{"compound": "AuSn4InSb4", "space_group": "P2", "method": "PBEsol", "shortest distance from Sb to its first shell of neighbours [Å]": 2.931, "longest distance from Sb to its first shell of neighbours [Å]": 3.599}
{"compound": "Ta3MnO8", "space_group": "Cm", "system": "on the lattice of V3MnO8", "method": "PBEsol", "density of states within about 0.4 eV of the Fermi level [states/eV per atom]": 0.206, "spin polarisation near the Fermi level [%]": 9.74, "largest spin moment on one atom [μB]": 3.123}